ScAlO3 (P21/m, monoclinic) by DFT-LDA → enthalpy of formation -3.62 eV/atom
ZnRhTe (F-43m, cubic) by HSE (remark: doubtful: it includes the strain energy of another functional's geometry) → enthalpy of formation -0.46 eV/atom
HgPbSTe (R3m, rhombohedral) by SevenNet-0 (machine-learned potential) → enthalpy of formation -0.22 eV/atom
RhSn2 (Fm-3m) by rSCAN → enthalpy of formation -0.39 eV/atom
Sr3Fe2O4Br2 (I4/mmm) by r²SCAN+rVV10 → enthalpy of formation -2.36 eV/atom
Mn2GaAl (P4/mmm, tetragonal) by optB86b-vdW → enthalpy of formation -0.15 eV/atom
SrAu3Pb (P4/nmm, tetragonal) by GAM (remark: doubtful: it includes the strain energy of another functional's geometry) → enthalpy of formation -0.09 eV/atom
Sc5SeTe4 (R-3m, rhombohedral) by MACE-MPA-0 (machine-learned potential) → enthalpy of formation -1.22 eV/atom
Li3AgLu4Se8 (P-3m1, trigonal) by SCAN (remark: doubtful: it includes the strain energy of another functional's geometry) → enthalpy of formation -1.69 eV/atom
Ni5Cu7 (P3m1, trigonal) by SOGGA (remark: doubtful: it includes the strain energy of another functional's geometry) → enthalpy of formation 0.02 eV/atom
Ir3Au (R-3m, rhombohedral) by OFR2 → enthalpy of formation 0.16 eV/atom
r-BS by r²SCAN (remark: doubtful: it includes the strain energy of another functional's geometry) → enthalpy of formation -0.49 eV/atom
Ti5Ga6 (Cmmm) by mBEEF (remark: doubtful: it includes the strain energy of another functional's geometry) → enthalpy of formation -0.49 eV/atom
ZrGeO4 (C2/m, monoclinic) by GGA-PBEsol → enthalpy of formation -2.57 eV/atom
KNaNb2Se6 (Pmm2) by GGA-PBEsol → enthalpy of formation -0.72 eV/atom
HfZr2NbO8 (I4/mmm, tetragonal) by MACE-MPA-0 (machine-learned potential) → enthalpy of formation -3.25 eV/atom
ScSi2 (Cmcm) by GAM (remark: doubtful: it relaxed to a cell whose proportions differ from the given one's by over 8%) → enthalpy of formation -0.69 eV/atom
Sn4PbTe5 (I4/m) by PET-OMAD-S (machine-learned potential) → enthalpy of formation -0.31 eV/atom
CaMgHg2Al2 (P-3m1, trigonal) by DFT-LDA (remark: doubtful: it includes the strain energy of another functional's geometry) → enthalpy of formation -0.46 eV/atom
Ru3Ni5 (Cmmm, orthorhombic) by SCAN (remark: doubtful: it includes the strain energy of another functional's geometry) → enthalpy of formation 0.20 eV/atom
NbMo3S7Se (P3m1, trigonal) by r²SCAN (remark: doubtful: it includes the strain energy of another functional's geometry) → enthalpy of formation -1.01 eV/atom
Fe8Rh3Pt2Ni3 (Amm2, orthorhombic) by r²SCAN (remark: doubtful: it relaxed to a cell whose proportions differ from the given one's by over 8%) → enthalpy of formation -0.16 eV/atom
SrAg3 (Pmmn, orthorhombic) by HSE → enthalpy of formation -0.17 eV/atom
MoWO6 (P4mm, tetragonal) by WC (remark: doubtful: it includes the strain energy of another functional's geometry) → enthalpy of formation -2.08 eV/atom